Computed values

## the reaction SiH2SiH2* → 2 SiH2* on Si-terminated NiSi2(111)
rev-vdW-DF2 results
dTS(Si–Si) of the breaking bond: 2.88 angstrom
TS imaginary mode frequency with a frozen slab (absolute value): 162 1/cm
net QTAIM charge on the adsorbate in the transition state: 0.15 e
zero-point vibrational energy correction to the forward reaction barrier: -0.05 eV

## dissociation of adsorbed SiH₃SiH₂ into adsorbed SiH₃ and SiH₂ on Si-terminated hexagonal MoSi₂(101̄1)
rev-vdW-DF2 results
remark: further bonds break past the saddle
dTS(Si–Si) of the breaking bond: 2.52 angstrom
TS imaginary mode frequency with a frozen slab (absolute value): 105 1/cm
net QTAIM charge on the adsorbate in the transition state: -0.22 e
zero-point vibrational energy correction to the forward reaction barrier: -0.02 eV